Simulation summary

RPBE on r2SCAN geometries gives one impact of a neutral 25 eV Cl atom on Si(100)-2×1 fully covered by Br-Si-Si-Br dimers (incident along the normal, aimed at a point 0.1 Å from the highest Si atom, on a line that passes 0.77 Å from Br 2.1 Å above the top and 0.10 Å from Si at the top, slab at 0 K, at the moment of the greatest force on the projectile) (remark: not checked against measurements; one trajectory, not a mean) a potential energy referenced to the undisturbed surface and a distant projectile of 13.03 eV.